Calculated properties

MACE-MPA-0+D3(BJ) (machine-learned potential) gives YAgSSe in P2$_1$, no. 4 a volume of 22.3 Å³ per atom.

r2SCAN meta-GGA predicts that TaW$_2$Mo in P4mm, no. 99 has a volume of 16.3 Å³ per atom.

MACE-MPA-0 (machine-learned potential) gives LiTiIrSn in F-43m a volume of 15.6 Å³ per atom.

SevenNet-0 (machine-learned potential) gives InGa$_4$N$_2$As$_3$ in R3m, no. 160 a volume of 19.9 Å³ per atom.

r2SCAN meta-GGA predicts that Ba$_3$Hg$_2$P$_4$ in C2/m, no. 12 has a volume of 27.9 Å³ per atom.

DFT-LDA predicts that Ni$_5$SnSe$_2$ in I4/mmm, no. 139 has a volume of 14.4 Å³ per atom.

r2SCAN+SOC gives Mg$_2$Sc$_2$Ag$_3$ in R-3m, no. 166 a volume of 20.5 Å³ per atom.

r2SCAN meta-GGA predicts that Sc2CrO6 in I-42m has a volume of 11.6 Å³ per atom.

r2SCAN meta-GGA gives Li$_6$TaNbO$_8$ in Pm, no. 6 a volume of 11.1 Å³ per atom.

DFT (PBEsol) predicts that Ag$_{12}$CuAu in Cmmm, no. 65 has a volume of 16.3 Å³ per atom.

DFT (PBEsol) predicts that LaIrGe$_2$ in Cmcm, no. 63 has a volume of 20.4 Å³ per atom.

WC gives Na$_5$Li$_3$ in Im-3m, no. 229 a volume of 30.6 Å³ per atom.